Simulation summary

| crystal | system | theory | remark | vacancy exchange barrier with a neighboring Ni vacancy [eV] |
|---|---|---|---|---|
| Sn on Ni's site in amorphous Ni50Zr50 | mean over sites | PBEsol on r2SCAN geometries | not checked against measurements; a learned potential made the glass; only 2 sites gave a value; sites were chosen for an easy hop of the host's atom | 0.30 |
| substitutional V on the Ni site in amorphous Ni₅₀Ta₅₀ | mean of the per-site values | DFT (r2SCAN) | not checked against measurements; a learned potential made the glass; only 1 site gave a value; sites were chosen for an easy hop of the host's atom | 2.29 |